Computed values

1. trigonal Mg₆Sn₂Ge [P3̄m1]: r2SCAN electrons per atom (filled shells, Ge 4p) 4.6, band centre from the valence band top (filled shells, Ge 4p) -2.65 eV
2. orthorhombic Nb₁₄WIr [Cmmm]: r2SCAN reflectance (450 nm) 57 %, reflectance (550 nm) 61 %, reflectance (633 nm) 63 %, reflectance (650 nm) 63 %
3. triclinic Fe₂CrTi₃(PO₄)₆ [P1]: r2SCAN+U shifted to the HSE06 gap refractive index at 589 nm (at 34° from b) 1.65, refractive index at 589 nm (at 54° from a) 1.82, refractive index at 589 nm (at 57° from b) 1.83
4. orthorhombic EuBeH₄ [Pnma]: HSE06 calculated band gap 1.87 eV
5. Mn3Rh2Se8 [C2/m]: r2SCAN gap slope with pressure -37.9 meV/GPa, calculated gap slope with log volume 1.51 eV, calculated least direct gap slope with log volume 1.51 eV, log moment slope with log volume 0.32, hydrostatic bulk modulus 39.9 GPa
6. monoclinic Rb₂Sr₂UO₆ [C2/m]: r2SCAN with spin–orbit coupling r2SCAN gap with the coupling 2.26 eV
7. Y4N3 [R-3m]: r2SCAN+rVV10 unscreened plasma energy of free electrons 2.86 eV, least unscreened plasma energy over polarisations 1.32 eV, lowest plasmon 12.71 eV, plasmonic quality −ε1/ε2 at 633 nm 0.26, sunlight absorbed by an opaque piece 57 %, daylight through a 10 nm film 71 %
8. LaAcTh2As4 [P2/m]: r2SCAN+rVV10 reflectance (450 nm) 33 %, reflectance (550 nm) 31 %, reflectance (633 nm) 27 %, reflectance (650 nm) 26 %
9. orthorhombic ordered HfSe₁.₅S₀.₅ [Pmn2₁]: r2SCAN+rVV10 hole mass (along a) 0.21 m_e, hole mass (along b) 0.39 m_e, hole mass (along c) 2.4 m_e
10. rhombohedral Pr₂Rh₃Si [R3̄m]: r2SCAN field gradient Vzz (Rh) 8.91 ×10²¹ V/m², field gradient's asymmetry (Rh) 0.69, field gradient Vzz (Si) -1.54 ×10²¹ V/m², field gradient's asymmetry (Si) 0.00
11. hexagonal TiCoGe [P6̄2m]: r2SCAN quadrupole coupling size (Ge) 27.5 MHz, highest NQR line (Ge) 4.43 MHz
12. tetragonal GdCuAs₂ [P4/nmm]: r2SCAN net moment 0.00 μB per atom
13. hexagonal Y₄GaN₃ [P6₃/mmc]: r2SCAN mean Bader charge (Y) 1.83 e, mean Bader charge (Ga) -1.34 e, mean Bader charge (N) -1.99 e
14. orthorhombic Pd₆Cu₅Zn [Cmmm]: r2SCAN (remark: metallic, and in good metals electrons carry most of the heat) bulk over shear modulus 3.06, longitudinal sound speed 4.82 km/s, transverse sound speed 2.30 km/s, mean sound speed 2.59 km/s, Debye temperature 325 K, minimum lattice thermal conductivity 0.93 W/(m K)
15. monoclinic AgSbCl₆ [C2/m], antimony-121 Mössbauer spectra: r2SCAN+rVV10 isomer shift against InSb (Sb) 3.67 mm/s, quadrupole coupling (Sb) 1.20 mm/s, field gradient Vzz (Sb) -2.73 ×10²¹ V/m², field gradient's asymmetry (Sb) 0.55
16. monoclinic BaCuCrF₇ [Cc]: HSE06 calculated least direct gap 4.33 eV
17. tetragonal Sr₂PdPt₃In₄ [P4̄m2]: r2SCAN interband ε2 (3 eV) 7.0, interband ε2 (5 eV) 5.5
18. CaAg2Sn [Pmmn]: r2SCAN mean Bader basin volume (Ca) 14.4 Å³, mean Bader basin volume (Ag) 23.2 Å³, mean Bader basin volume (Sn) 30.0 Å³
19. tetragonal Ca₂NiAl₄Sn₂ [I4/mmm]: r2SCAN reflectance (450 nm) 54 %, reflectance (550 nm) 56 %, reflectance (633 nm) 50 %, reflectance (650 nm) 50 %
20. C12H18Mn3N4O18 [P-1]: r2SCAN+U+rVV10 hole mass (at 2° from a) 2.6 m_e
21. rhombohedral Ni₂Fe₃Nb(PO₄)₆ [R3]: r2SCAN+U shifted to the HSE06 gap refractive index at long wavelengths 1.81, electronic permittivity 3.26, refractive index at 589 nm 1.85, birefringence at long wavelengths 0.015, birefringence at 589 nm 0.011, Abbe number 24
22. orthorhombic ZrNb₂C₃ [Immm]: r2SCAN bulk modulus 284 GPa
23. trigonal Ta₃SeI₄Br₃ [P3m1]: HSE06 calculated least direct gap 1.49 eV, calculated band gap with spin-orbit coupling 1.46 eV, calculated least direct gap with spin-orbit coupling 1.49 eV
24. tetragonal Rb₂ZrI₄Br₂ [I4/mmm]: r2SCAN+rVV10 field gradient Vzz (Rb) -0.28 ×10²¹ V/m², field gradient's asymmetry (Rb) 0.00, quadrupole coupling size (Rb) 0.912 MHz, highest NQR line (Rb) 0.456 MHz, field gradient Vzz (Zr) -6.36 ×10²¹ V/m², field gradient's asymmetry (Zr) 0.00